ErRhSn (No. 189), spin polarization neglected by r2SCAN → density 10.55 g/cm³, states at Fermi level 0.532 per eV per atom
MnV2O5 (Cmcm), (010) surface by r2SCAN+U → adsorption energy of H2O on a metal or metalloid ion -0.96 eV, adsorption energy of NH3 on a metal or metalloid ion -1.11 eV, adsorption energy of H2O on a metal or metalloid ion less that of NH3 0.15 eV
LiHg2AlSe4 (I-4), (101) surface by r2SCAN+rVV10 (remark: may be polar) → surface energy 0.5 J/m2
Ga8RuTa7F48 (P1) by r2SCAN → shear modulus 7 GPa, Young's modulus 16 GPa
Bi4Te3Se3 (No. 160) by r2SCAN+D4 → net moment 0.0 μB/atom
AlB2-type VB2 (P6/mmm), (10-11) surface, slab: large by RPBE → adsorption energy of O by RPBE -1.037 eV
KLa2CuSe4 (No. 63), copper-site vacancy by r2SCAN+rVV10, against HSE06's band edges → defect's acceptor level, above the valence-band top 0.51 eV, defect's deepest level, from the nearer band edge 0.51 eV
Ge3Se4 (No. 166) by r2SCAN+rVV10 → volume 22 Å³/atom
K2Cu2ZrTe4 (No. 42) by r2SCAN+rVV10 → net moment 0.0 μB/atom
ReTe2 (No. 2) by evGW0 from r2SCAN → least direct gap by evGW0 1.42 eV
Sc5As3 (No. 62) by r2SCAN+rVV10 (remark: metallic, and in good metals electrons carry most of the heat) → Debye mean of the sound speeds 3.66 km/s, highest sound speed in any direction 6.19 km/s, lowest sound speed in any direction 2.82 km/s, acoustic impedance of a polycrystal 27.8 MRayl, least lattice thermal conductivity at 300 K by Cahill's model 0.85 W/(m K)
Mg2CdZnS4 (No. 121) by HSE06 → energy of formation -1.2 eV/atom